N2H4 adsorbed on hydroxylated β-Ga2O3(010), with 5.8 terminal OH and 5.8 bridging OH per nm², coverage 0.73 per nm², intact by ωB97M-V//r2SCAN+rVV10 (remark: not checked against measurements) → adsorption energy E_ads (negative = exothermic) -1.49 eV
hydroxyl-covered α-Al2O3(0001) surface bearing 15.3 bridging OH groups nm⁻², reaction O-H* + O-Hf(NEtMe)3* → (O)2Hf(NEtMe)2* + HNEtMe (later ligand exchange; following O-H* + Hf(NEtMe)4 → O-Hf(NEtMe)3* + HNEtMe; the grafted Hf is bonded to one O and two OH of the surface), periodic surface cell, 1.37 nm² by HSE06-D3(BJ)//r2SCAN+rVV10 (remark: r2SCAN+rVV10 missed its lab check on barriers; the path ends above the lowest product, and the step's own rise may be far lower) → E_a,overall incl. desorption (largest energy increase from any state to a later one) 0.95 eV
the reaction Si(CH3)3(OC(CH3)(CHC(CH3)(O)))* → Si(CH3)2(OC(CH3)(CHC(CH3)(O)))* + CH3* on Ni(111) by harmonic transition-state theory on r2SCAN+rVV10//rev-vdW-DF2 (remark: the same calculation in rev-vdW-DF2 missed its lab check on barriers) → log10 of the forward rate coefficient in s⁻¹ at 200 °C 0.5, log10 of the forward rate coefficient in s⁻¹ at 300 °C 2.5, log10 of the forward rate coefficient in s⁻¹ at 400 °C 3.9, log10 of the reverse rate constant in s⁻¹ at 300 °C, per site at unit coverages -0.3, log10 of the reactive sticking probability at 300 °C 0.0
hexagonal GaN, complex formed by Li substituting for Ga and F substituting for N (Li_Ga–F_N), charge 0, Cs symmetry, local vibrational mode: the 5th highest of 6, in a phonon gap by r2SCAN (remark: its lab check passed, but had no case like this) → isotope shift Δω of the harmonic mode frequency for the ⁶Li defect relative to the ⁷Li defect 8.2 cm-1, Δω_harm (¹⁴N → ¹⁵N at an N site 1.97 Å from the defect Li) -3.3 cm-1
bare (110)-oriented tantalum surface, Cl atom (bonded to 4 Ta of the surface) of reacted TaCl5 (split into Cl3Ta (on Ta) and 2 × Cl (on Ta)), surface coverage 0.81 nm⁻² by r2SCAN ΔSCF on r2SCAN+rVV10 geometries (remark: not checked against measurements; other products may be lower) → ΔE_B(Cl 2p3/2) + Φ(adsorbate-free surface), relative to the average over 5 Cl bonded to Ta in gaseous TaCl5 -1.20 eV, initial-state part of the Cl 2p3/2 shift (relative to Cl bonded to Ta in gaseous TaCl5, a mean over 5 such atoms, after adding the adsorbate-free surface's work function) 1.30 eV, final-state (screening) part of the Cl 2p3/2 shift (relative to Cl bonded to Ta in gaseous TaCl5, a mean over 5 such atoms, after adding the adsorbate-free surface's work function) -2.50 eV
(2×1)-reconstructed diamond(100) surface, each dimer carbon bonded to a single H, etch step (*C)2(*CH)CH + HCl(g) → (*C)2(*CH)CCl + H2(g) (HCl replacing H), supercell cross-section 1.01 nm² by RPBE//r2SCAN+rVV10 (remark: not checked against measurements) → initial-state adsorption energy E_ad (negative for binding) 0.07 eV, reaction energy from separated reactants to separated products 0.94 eV, energy of the adsorbed products relative to the separated reactants 0.96 eV, energy required to desorb the volatile reaction product -0.03 eV
ZrSSe on SnSe2 with the S plane at the interface (S-Zr-Se upward), sliding from AbC AcB to AbC BaC stacking, anion positions in capital letters, lowest plane first, strained to remove the lattice mismatch by r2SCAN+rVV10 (remark: not checked against measurements) → a-axis lattice constant 3.773 Å, equibiaxial strain in the SnSe2 layer -1.11 %, biaxial lattice strain of the ZrSSe layer (S-Zr-Se upward from the bottom) 1.07 %, size of the electrostatic potential jump across an isolated ZrSSe layer strained to this lattice 0.092 V, Δ(V_vac,top − V_vac,bottom) -9.7 mV, switchable 2D sheet polarization (half the size of the change in dipole per area normal to the plane) 0.043 pC/m
Lu-doped rutile TiO2 with 1 Lu replacing Ti and 1 interstitial H per 16 formula units, configuration: lowest energy found, geometry: stress-free, space group: P1, axes: ideal rutile with a ≤ b, single domain, 0 K, fixed strain by LDA (remark: the same calculation in r2SCAN+rVV10 missed its lab check; the rutile cell can't hold a distortion that may lower it; the cell is polar, so this may be a frozen ferroelectric's response; undoped rutile TiO2 comes out much too soft) → smallest principal component of the static permittivity tensor 127, middle eigenvalue of the static dielectric tensor 157, largest principal component of the total (electronic + ionic) static dielectric tensor 268
amorphous SiBCN with 8% H (modelled as Si28B24N54C8H10), one NO molecule by transition-state theory on rev-vdW-DF2 on r2SCAN+rVV10 geometries (remark: not checked against measurements; the glass is a bond-switching model; the search can miss sites where the gas takes an electron or reacts; for the intact gas, which may also react with the glass; may be too low, as a cell with no path isn't counted; uncertain by an order of magnitude or more; a real film may be far more permeable; in some cells what the saddle joins is unconfirmed, or the barrier is only a lower bound for its path, or the top is approximate, as no saddle converged) → dilute-gas permeability at 200 °C (log10 of the value in mol/(m s Pa), median of 4 cells) -24.7, dilute-gas permeability at 400 °C (log10 of the value in mol/(m s Pa), median of 4 cells) -22.0
(100) surface of Si0.5Ge0.5 with each dimer capped by OH at silicon and H at germanium, the groups alternating sides along the row, B atom (bonded to 3 Cl, and to O of the surface) of intact adsorbed BCl3, surface coverage 0.82 nm⁻² by PBEsol ΔSCF on r2SCAN+rVV10 geometries (remark: its lab check passed, but had no case like this; one random arrangement of the alloy) → B 1s BE (vs. E_vac of the adsorbate-free surface, one-point calibration to experiment) 197.83 eV
amorphous TeO2 with one added Mo atom, mean over the most stable site of each cell by PBEsol on r2SCAN geometries (remark: not checked against measurements; a learned potential made the glass; a charge between them is left out, as it didn't stay on the guest) → (4+/0) defect level above the top of the valence band 1.16 eV
Ca-Ag compound CaAg2 (#74), single-crystalline, (101) top surface, in-plane current with I ⟂ [11-1], specularity parameter p = 0 at all surfaces by r2SCAN + a Boltzmann size-effect model (remark: not checked against measurements; its bulk resistivity comes from a calculation that missed its lab check) → ρ_film (5 nm, 295 K) 23.9 μΩ-cm, ρ_film (10 nm, 295 K) 16.9 μΩ-cm, ρ_film (20 nm, 295 K) 13.0 μΩ-cm
gas-phase PtH3F3···AlH3 adduct formed prior to ligand exchange to PtH4F2 and AlH2F, in the S = 1 spin state by ωB97M-V//ωB97X-D3(BJ) (remark: not checked against measurements; a species has a lower, rearranged form; strong spin-orbit coupling is left out) → relative enthalpy ΔH at 298 K (isolated reactants taken as zero) -580.3 kJ/mol
hafnium oxide HfO2 (#29), polar orthorhombic, axes b < c < a, uniaxial tension along [010], other stresses relaxed by HSE06 on r2SCAN geometries (remark: on a coarse k-mesh that may miss the band edges) → bandgap at the r2SCAN peak stress 4.89 eV
Cu (#225), substitutional-interstitial Rh-N pair (Rh on the Cu site), 108-site supercell, pair separation 3.09 Å, 3 common host neighbors, N coordinated by 6 Cu by r2SCAN → minimum N-Cu distance 1.91 Å
gaseous TiCl(NMe2)2, name: chlorobis(dimethylamido)titanium by binary-encounter-Bethe (BEB) theory on G0W0 levels//ωB97X-D3(BJ) (remark: not checked against measurements) → rate coefficient for ionization by electron impact (Maxwell–Boltzmann distribution, k_BT_e = 2 eV) 9.3e-16 m³/s, rate coefficient for ionization by electron impact (Maxwell–Boltzmann distribution, k_BT_e = 3 eV) 6.3e-15 m³/s, rate coefficient for ionization by electron impact (Maxwell–Boltzmann distribution, k_BT_e = 5 eV) 3.7e-14 m³/s, rate coefficient for ionization by electron impact (Maxwell–Boltzmann distribution, k_BT_e = 10 eV) 1.8e-13 m³/s